double N substitution at adjacent upper and lower Se sites of an isolated 2H-WSe₂ monolayer
functional: r2SCAN+rVV10
remark: not checked against measurements
formation energy when neutral (from N2 gas and solid Se): 2.49 eV